Calculated properties

With PBE, we obtain for the (0 0 1) Nb2 W1 surface in Fmmm (13.7 Å thick) a D(E) averaged from about 0.2 eV below to about 0.2 eV above E_F of 0.911 states/eV per atom.